Calculated properties

Calculations on C18H14FNO3S (P-1) with r2SCAN+rVV10 shifted to the HSE06 gap yield a refractive index extrapolated to infinite wavelength of 1.77, a high-frequency dielectric constant ε∞ of 3.12, a real refractive index (589 nm) of 1.81, a Δn(λ → ∞) of 0.164, a Δn at 589 nm of 0.180 and a Vd of 24.
Calculations on Sr4Au5Ge2 (P2/m) with r2SCAN yield a Ge–Ge nearest-neighbor distance of 2.43 angstrom, a NN Au–Ge separation of 2.61 angstrom, an Au–Au nearest-neighbor distance of 2.83 angstrom and a NN Sr–Au separation of 3.17 angstrom.
Calculations on Tl2UPuSe4 (P2/m) with r2SCAN+rVV10 yield a U spin moment magnitude (with SOC) of 2.41 μ_B and a Pu spin moment magnitude (with SOC) of 4.72 μ_B.
With r2SCAN, we obtain for Sc3Zr2TiN6 (C2/m) a shear modulus μ of 177 GPa, an E of 425 GPa, a negative ratio of transverse to axial strain of 0.20, a theoretical density of 5.51 g/cm³, a bulk modulus −V(∂P/∂V) of 239 GPa and a universal anisotropy factor AU of 0.01.
Calculations on Cu2AsCl6 (C2/c) with r2SCAN+U+rVV10 yield a NN Cu–Cl separation of 2.17 angstrom and a NN As–Cl separation of 2.21 angstrom.
Calculations on CaLaAu4Zn2 (P4/mmm) with r2SCAN yield a formation energy of -0.5 eV/atom.
With r2SCAN, we obtain for the 99Ru Mössbauer spectrum of Sr8Rh3RuO16 (I-4) a Ru Mössbauer isomer shift with respect to ruthenium metal of -0.04 mm/s, a Ru Mössbauer quadrupole coupling constant e²qQ of 0.06 mm/s, an EFG Vzz (Ru) of 0.82 ×10²¹ V/m² and a ηQ(Ru) of 0.00.
With r2SCAN, we obtain for CaY5Ru4 (P4/mmm) a plasma frequency of 4.32 eV, an rms Fermi velocity ⟨v_F²⟩^(1/2) of 5.39 ×10⁵ m/s, a product of resistivity and mean free path of 15.2 ×10⁻¹⁶ Ω m², a lowest Drude plasma frequency of 4.13 eV, a maximum plasma frequency of 4.41 eV and a product of bulk resistivity and mean free path (ρ0λ) along the optimal axis of 14.2 ×10⁻¹⁶ Ω m².
With HSE06, we obtain for Rb5US5 (C2/m) a calculated bandgap of 2.5 eV.
Calculations on CaLa3Mg2 (P4/mmm) with r2SCAN yield a reflectivity at 450 nm of 54 %, a reflectivity at 550 nm of 61 %, a reflectivity at 633 nm of 65 % and a reflectivity at 650 nm of 66 %.
Calculations on Bi2In4S9 (P-3c1) with r2SCAN yield a K/μ of 3.06, a speed of sound (longitudinal) of 4.51 km s⁻¹, a transverse sound velocity of 2.15 km s⁻¹, an average acoustic velocity of 2.42 km s⁻¹, a TD of 250 K and a κph,min of 0.59 W/m·K.
With r2SCAN, we obtain for Sr3Au2 (P4/mbm) (remark: metallic, and in good metals electrons carry most of the heat) a K/μ of 2.54, a speed of sound (longitudinal) of 2.79 km s⁻¹, a transverse sound velocity of 1.42 km s⁻¹, an average acoustic velocity of 1.59 km s⁻¹, a TD of 148 K and a κph,min of 0.31 W/m·K.
With r2SCAN, we obtain for MgCoIrSn (F-43m) a cell volume per atom of 15 Å^3/atom.
Calculations on Ca3Ni2Cu2P4 (P-3m1) with r2SCAN yield a CIELAB lightness of 66, a CIELAB a* (+ red, − green) of 0.00, a b* of 3 and a C* (CIELAB color) of 3.
With r2SCAN, we obtain for Sc6As2TeS3 (C2/m) a NN Sc–S separation of 2.54 angstrom, a NN Sc–As separation of 2.70 angstrom and a NN Sc–Te separation of 2.89 angstrom.
Calculations on Cs3OsO5 (Cmcm) with r2SCAN yield an electron DOS effective mass of 2.8 m_e, an effective density of states for electrons at room temperature of 1.2e+20 cm⁻³, a ΔE to next CB (same spin) of 0.26 eV, a hole effective mass of 20 m_e, a valence band DOS mass of 12 m_e and an effective density of states for holes at room temperature of 1e+21 cm⁻³.
With HSE06, we obtain for SrCdSn (P6_3mc) a bandgap calculated with spin–orbit coupling (SOC) of 0.00 eV.
With r2SCAN+rVV10, we obtain for SrSnS2 (P4/mmm) a cell volume per atom of 26 Å^3/atom.
Calculations on MgZr2Rh2 (P4/mbm) with r2SCAN yield a shear modulus μ of 39.0 GPa, an E of 107 GPa, a negative ratio of transverse to axial strain of 0.37, a theoretical density of 7.32 g/cm³, a bulk modulus −V(∂P/∂V) of 135 GPa and a universal anisotropy factor AU of 0.29.
Calculations on Sr2Ag4Ga3Al (P-4m2) with r2SCAN yield a hyperbolic window width of 0.00 eV and an interband ε2 averaged over 800–2500 nm of 34.
With r2SCAN+rVV10, we obtain for Ba2ScAlTe5 (Cmc2_1) a ΔE(VB1–VB2) of 0.00 eV.
Calculations on CaPd2Zn2 (I4/mmm) with r2SCAN yield a plasma frequency of 4.64 eV, an rms Fermi velocity ⟨v_F²⟩^(1/2) of 6.55 ×10⁵ m/s, a product of resistivity and mean free path of 16.7 ×10⁻¹⁶ Ω m², a lowest Drude plasma frequency of 3.63 eV, a maximum plasma frequency of 5.07 eV and a product of bulk resistivity and mean free path (ρ0λ) along the optimal axis of 15.1 ×10⁻¹⁶ Ω m².
Calculations on WMoCr (P3m1) with r2SCAN yield an electronic density of states at the Fermi level N(EF) of 0.45 per eV per atom.
With r2SCAN, we obtain for CaAu4Ga4 (P4_2/nmc) a mean Bader charge on calcium atoms of 1.50 e, a mean Bader charge on gold atoms of -0.89 e and a mean Bader charge on gallium atoms of 0.51 e.